1. Na-doped SnS (10^18.75 cm⁻³) grown at 350 °C with an anion share of 1: VASP (PBEsol with hybrid band edges) (remark: an upper limit) log10 of the compensating charge per cm³ 12
2. cubic Ni16Dy6Si7 (space group Fm-3m, cubic): a learned potential, on a structure that the potential relaxed and DFT didn't volume by a learned potential, on a structure that it relaxed and DFT didn't 13.76 Å³ per atom, formation energy by a learned potential, on a structure that it relaxed and DFT didn't -0.683 eV per atom, energy above rivals by a learned potential, on a structure that it relaxed and DFT didn't 18 meV per atom